Q: What does r²SCAN+rVV10 give for wurtzite-type AlN with indium substituted on 4.17% and lanthanum on 4.17% of the cation sites (unstressed, one Al₄₄In₂La₂N₄₈ SQS, +P to −P along the lowest unconstrained path located, 48 f.u. switched)?
A: The V/N_cation at the transition state is 22.32 Å^3, the c/a ratio at the saddle point is 1.627 and the calculated band gap Eg (at the transition state) is 3.5 eV.